Calculations on a free-standing (001) nanofilm (thickness 0.71 nm) of titanium disilicide (TiSi2) [Cmcm] (4 atomic layers) with r²SCAN (remark: not checked against measurements) yield an excess energy over the bulk crystal (0 K) of 0.426 eV/atom and an excess energy per nominal surface area (0 K) of 1.72 J/m².
Calculations on a free-standing 0.97 nm thick (010) film of HfSi2 [Cmcm] (6 atomic layers, both faces Si-terminated and cut 2.10 Å above the next Hf layer) with r²SCAN (remark: not checked against measurements) yield an excess energy over the bulk crystal (0 K, surplus atoms referred to diamond Si) of 0.426 eV/atom and an excess energy per nominal surface area (0 K, surplus atoms referred to diamond Si) of 2.05 J/m².
Calculations on a free-standing (111) nanofilm (thickness 1.2 nm) of nickel (Ni) [Fm-3m] (6 atomic layers) with RPBE on rescaled PBEsol geometries (remark: not checked against measurements) yield an excess energy over the bulk crystal (0 K) of 0.191 eV/atom and an excess energy per nominal surface area (0 K) of 1.68 J/m².
Calculations on a free-standing 0.42 nm thick (01-12) film of Pt2Al3 [P-3m1] (6 atomic layers) with r²SCAN (remark: not checked against measurements) yield an excess energy over the bulk crystal (0 K) of 0.752 eV/atom and an excess energy per nominal surface area (0 K) of 1.60 J/m².
Calculations on an isolated [001] nanowire with a diameter of 0.48 nm, made of ditungsten nitride (W2N) [I41/amd] (12 atoms per repeat, as W8N4) with r²SCAN (remark: not checked against measurements; magnetic here, unlike the bulk, perhaps spuriously) yield an excess energy over the bulk crystal (0 K) of 1.728 eV/atom and an excess energy per nominal surface area (0 K) of 2.77 J/m².
Calculations on a free-standing 2.97 nm thick (110) film of OsAl [Pm-3m] (14 atomic layers) with PBEsol on rescaled r2SCAN geometries (remark: not checked against measurements) yield an excess energy over the bulk crystal (0 K) of 0.153 eV/atom and an excess energy per nominal surface area (0 K) of 2.71 J/m².
Calculations on a free-standing (112) nanofilm (thickness 1.17 nm) of Al3Hf [I4/mmm] (D022 structure, 5 atomic layers) with PBEsol on rescaled r2SCAN geometries (remark: not checked against measurements) yield an excess energy over the bulk crystal (0 K) of 0.307 eV/atom and an excess energy per nominal surface area (0 K) of 1.70 J/m².
Calculations on a free-standing 0.66 nm diameter [2-1-10] nanowire of Ni2Al3 [P-3m1] (10 atoms per repeat, as Al6Ni4) with r²SCAN (remark: not checked against measurements) yield an excess energy over the bulk crystal (0 K) of 1.137 eV/atom and an excess energy per nominal surface area (0 K) of 2.21 J/m².